Calculated properties

compound, space group, system, method, remark, highest zone-center phonon [cm⁻¹]
orthorhombic Sc3NiCu2, Cmmm, +1.5% (001) biaxial strain, PET-OMat-S (machine-learned potential), without LO-TO splitting, 221
orthorhombic BaSrAg4Ge2Si2, Amm2, +1.5% (001) biaxial strain, SevenNet-l3i5 (machine-learned potential), without LO-TO splitting, 320
monoclinic K2AcSbS4, P2/m, -, r2SCAN, without LO-TO splitting, 262
YPd, Cmcm, -2.4% uniaxial strain along [010], MEAM (force field), without LO-TO splitting, 219
hexagonal TaRhCo, P63/mmc, +1.5% (0001) biaxial strain, r2SCAN, without LO-TO splitting, 271
rhombohedral Y2LuAlS6, R3, -, r2SCAN+D3(BJ), without LO-TO splitting, 351
CaPbF6, Fm-3m, at 2 GPa, BLYP, without LO-TO splitting, 554
In3Ga2B2Bi7, R3m, -, PET-OMAD-S (machine-learned potential), without LO-TO splitting, 449